Computed values

Calculations on Fe$_{10}$Si (space group C2/m) with r2SCAN yield a shortest distance between two atoms of 2.444 Å.
Calculations on Fe$_5$Ir$_4$ (space group I4/mmm) with r2SCAN yield a lattice constant a of 7.987 Å, a lattice constant c of 3.741 Å, a density of 14.59 g/cm³, a mean distance to the nearest neighbour of 2.640 Å and a shortest distance between two atoms of 2.639 Å.
Calculations on a (100) film of YPdBC (about 9 Å thick (on the ordered crystal's own axes), with Pt for the outermost Pd) with rev-vdW-DF2 yield a density of states within about 0.2 eV of the Fermi level of 0.267 states/eV per atom.
With PBEsol, we obtain for AgGaSTe (space group I2$_1$2$_1$2$_1$) a computed widest gap near the Fermi level of 0.516 eV and a computed gap between filled and empty levels of 0.516 eV.
With HSE06, we obtain for SrAg$_6$Zn$_6$ (space group C2/m) a density of states within about 0.4 eV of the Fermi level of 0.279 states/eV per atom.
With N12, we obtain for a (10$\bar{1}$1) slab of Ag$_5$Al$_2$ (space group R$\bar{3}$m) (film 12.5 angstroms in thickness) (remark: doubtful: it includes the strain energy of another functional's geometry) a surface energy of 1.03 J/m2.
With HISS, we obtain for a (10$\bar{1}$0) slab of ordered W$_{1.5}$Mo$_{1.5}$Al (space group R32) (film 6.0 angstroms in thickness) a computed band gap of 0.00 eV.
Calculations on La4Ni6Pt2SiGe7 (space group I-42m) with HSE06 yield a volume of 17.3 Å³/atom.
With PBEsol, we obtain for a sheet of InSb2S4F an electron affinity of 4.16 eV.
Calculations on a (110) slab of V$_3$WCr (space group C2/m) (film 8.7 angstroms in thickness) with r2SCAN yield a mean distance to the nearest neighbour of 2.439 Å, a distance between the film's outermost nuclei of 7.840 Å and a shortest distance between two atoms of 2.355 Å.
Calculations on an Au-on-Ni substitution (next to 8 Ni and 4 Pt) in PtPdNi$_2$ (space group P4mm) (site fraction 1/16) with PBEsol yield a density of states within about 0.4 eV of the Fermi level of 1.463 states/eV per atom, a spin polarisation near the Fermi level of -43.60 %, a net spin moment of the cell of 14.6 μB and a largest spin moment on one atom of 0.813 μB.
With r2SCAN, we obtain for a neutral vacancy on the Se sublattice (site 2 of 2) in ZrSSe (space group Pmn2$_1$) (24-atom supercell) (remark: doubtful: the moment doesn't fit the electron count, so bands are partly filled on this k-mesh) a net spin moment of the cell of 1.758 μB and a largest spin moment on one atom of 0.304 μB.
With LDA, we obtain for CrPd$_9$Ag$_2$ (space group P4/mmm) (remark: not the ground state) a density of states within about 0.4 eV of the Fermi level of 1.149 states/eV per atom, a spin polarisation near the Fermi level of 20.78 % and a largest spin moment on one atom of 2.447 μB.
Calculations on a Re-on-Sr substitution in tetragonal SrHfO$_3$ (space group I4/mcm) (site fraction 1/6) with PBEsol (remark: doubtful: the cell, or its vacuum, may be too small for this result) yield a mean distance from the doped site to its 8 nearest neighbours of 2.620 Å.
Calculations on a (11$\bar{2}$0) slab of BaAuSn (space group P6$_3$/mmc) (film 7.0 angstroms in thickness) with HSE06 yield a computed band gap of 0.00 eV.
Calculations on a neutral Pd vacancy in SrMgPdSi2 (space group I-4m2) (25-atom cell, from the pure elements) with r²SCAN+rVV10 yield a defect formation energy of 2.21 eV.